[r2SCAN] Pt₅MgAs (P4/mmm, #123): cell volume per atom = 16 Å³/atom
[G0W0 with spin-orbit coupling] Zn2SiO4-III (Pnma): theoretical band gap = 5.8 eV [experiment: Zn2SiO4 (willemite, R-3): band gap 5.4 eV]
[r2SCAN] CaSrO₂ (R3̄m, #166), (101̄4) surface plane: valence band maximum below the vacuum level = 3.9 eV
[HISS] In₇GaAs₈F₄₈ (R3̄, #148): HISS-predicted energy gap = 5.08 eV
[r2SCAN, with the LDA for the positron] BeCu₂GeSe₄ (I4̄, #82): positron bulk lifetime τ_b = 207 ps
[r2SCAN+rVV10] chalcopyrite zinc silicon arsenide, Va_Zn[0]: net moment change per monovacancy (ΔM_vac) = 0.00 μ_B
[r2SCAN] IrMnY (P1, #1): net magnetization = 0.0 Bohr magnetons per atom
[r2SCAN+rVV10] VMnTe₃ (P2₁/m, #11): volumetric mass density = 6.40 g/cm^3, signed distance to the hull of all other phases (positive above) = 40 meV atom⁻¹, cohesive energy of the solid = 3.67 eV atom⁻¹, Fermi-level density of states = 0.37 per eV per atom
[r2SCAN] Ru₁₅NiY₁₆O₄₈ (P1̄, #2): formation energy per atom = -2.5 eV atom⁻¹
[r2SCAN] Ir₄Mn (I4/m, #87), (231) surface plane: electron work function = 4.8 eV
[PBEsol] NiZrSi₂ (Cmcm, #63): average formation energy E_f for a vacancy set = 1.25 eV
[r2SCAN] strontium gadolinium tantalate (P2₁/c, #14), (101̄) surface plane: surface energy = 1.2 J/m²
[r2SCAN+rVV10] Li₂KPS₄ (I4̄2m, #121): formation energy per atom = -1.1 eV atom⁻¹
[G0W0 from r2SCAN] Ba3AlSb3 (Cmce), start: r²SCAN: lowest direct E_g^QP (G0W0 from r2SCAN) = 1.22 eV, difference between the direct and fundamental band gaps (G0W0 from r2SCAN) = 0.00 eV
[r2SCAN] NiSr₂ (Pnma, #62): cell volume per atom = 37 Å³/atom
[r2SCAN] In2AsP (P-4m2): ion-clamped dielectric constant (r²SCAN) = 11.03
[r2SCAN+rVV10] In₂MnHg₄Te₈ (I4̄m2, #119): shear modulus G = 13 GPa, Young's modulus (Y) = 36 GPa
[the study of adsorption in HSE06 (starting from r2SCAN+rVV10's structures)] UKBr₆ (R3̄, #148), (112̄0) surface plane: energy of adsorption of CO from the Heyd–Scuseria–Ernzerhof (HSE06) functional = -0.13 eV
[r2SCAN] BaCrO4 (I41/a): formation energy per atom = -2.6 eV atom⁻¹ [experiment: BaCrO4 (Pnma): formation enthalpy -342.2 kcal/mol (298 K)]
[r2SCAN] Sr11Ag4In9 (Cmmm): formation energy per atom = -0.5 eV atom⁻¹
[PBEsol] Co₂Sm₃Ge₃ (Cmcm, #63) (remark: 4f levels left out): theoretical band gap = 0.0 eV
[HSE06] BeZn₃O₄ (Pmn2₁, #31): net magnetization = 0.0 Bohr magnetons per atom
[r2SCAN] ZrFe2Si2 (I4/mmm): bulk elastic modulus = 161 GPa
[HSE06] ZnMg₃S₄ (P4̄3m, #215): theoretical band gap = 4.2 eV